Calculated properties

1. Hf$_{3}$S$_{5}$Te (No. 156): TM computed band gap 0.00 eV
2. LaFeSe3 (Pnma), spins ferromagnetic: HSE06 maximum site-projected spin moment 3.762 Bohr magnetons
3. IrTi4Al5 (P4/mmm): r²SCAN K$_{0}$ 135 GPa
4. Pb2SnS3 (Pmmn), +0.5% biaxial strain in the (001) plane: LDA mean atomic volume 25.0 Å3/atom
5. HfTi$_{3}$Si$_{2}$Ge$_{2}$ (No. 6): LDA N(E) within ~0.2 eV of E$_{F}$ 0.319 states/eV per atom
6. WCr$_{2}$PtP (No. 123): r²SCAN net magnetization 0.00 μ_B/atom
7. TaFeGa$_{5}$ (No. 123), -2.25% isotropic strain within the (001) plane: GGA-PBEsol reflectance at 589 nm 51.01 %, RI at 589 nm 3.191, k (589 nm) 2.913, RI at 193 nm 1.415, k (193 nm) 3.097
8. In3GaS4 (Cm), -2% biaxial strain in the (100) plane: TPSSh computed E$_{g}$ (direct) 1.990 eV
9. Cs$_{2}$SnCl$_{5}$Br (No. 107): GGA-PBEsol min. optical phonon freq. at Γ (imag. as negative) 41.53 cm⁻¹
10. Ag$_{2}$VPO$_{6}$ (No. 12), -1% isotropic strain within the (100) plane: HSE06 maximum first-shell bond length around vanadium 1.673 Å, (100) out-of-plane strain 0.782 %
11. CaPt$_{2}$GeSi (No. 129): GGA-PBEsol K$_{0}$ 129 GPa
12. Zr5Ga2C3 (R-3m): optB86b-vdW N(E) within ~0.2 eV of E$_{F}$ 0.314 states/eV per atom